Calculated properties

Within PBE0-D3(BJ) on a saddle from the learned potential OrbMol-v2, the gas-phase ligand exchange Co(acac)2 + AlH3 → CoH(acac) + AlH2(acac) (acac: acetylacetonate) (remark: not checked against measurements; DFT didn't confirm this saddle) is found to have a transition-state electronic energy relative to the separated reactants (quartet path, step 1 of 2) of -93.9 kJ/mol.

ZnEt2 adsorbed on fluorinated wurtzite ZnO(10-10), with 11.9 F per nm² (associative (non-dissociative) adsorption at 0.50 nm⁻²) was studied in r2SCAN+rVV10 (remark: the surface is metastable, as it has a lower form; a bond of the surface opens), where its net atoms-in-molecules (Bader) charge on the adsorbate equals 0.31 e and its adsorption-induced vacuum level shift equals -0.75 eV.

Within harmonic transition-state theory on optB88-vdW//rev-vdW-DF2, the reaction ZnI2* → ZnI* + I* on Mo(110) (remark: the same calculation in rev-vdW-DF2 missed its lab check on barriers; the barrier may be far too high, as the path may not begin at the reactant's lowest pose; the path may not begin at the reactant's pose; no saddle, as the path falls straight to the products) is found to have a log10 γ at 300 °C, γ = reaction probability per gas-surface collision of 0.0.

a single Ru vacancy in amorphous Ru$_{80}$P$_{20}$ (averaged over the different sites) was studied in PBEsol on r2SCAN geometries (remark: not checked against measurements; a learned potential made the glass; sites were chosen for an easy hop of the host's atom), where its activation barrier for an adjacent Ru atom to fill the vacancy equals 0.96 eV.

Within PBE0-D3(BJ)//ωB97X-D3(BJ), the NCl + Cl channel of gas-phase NCl$_{2}$ dissociation (remark: not checked against measurements) is found to have a BDE(0 K) of 1.99 eV.

Within r2SCAN-D4//ωB97X-D3(BJ), the gas-phase dissociation GeH2(PMe3) → GeH2 + PMe3 (remark: not checked against measurements) is found to have a BDE(0 K) of 1.68 eV.

the gas-phase ion-pair formation e⁻ + iPrNH2 → NHiPr⁺ (rearranged) + H⁻ + e⁻ (parent molecule: isopropylamine) was studied in r2SCAN-D4//ωB97X-D3(BJ) (remark: not checked against measurements), where its thermodynamic threshold energy at 0 K equals 8.25 eV.

the gas-phase dissociation Ta(NEt2)2 → Ta(NEt2) + NEt2 was studied in B2GP-PLYP-D3(BJ)//ωB97X-D3(BJ) (remark: not checked against measurements; spin-contaminated), where its BDE(0 K) equals 4.15 eV.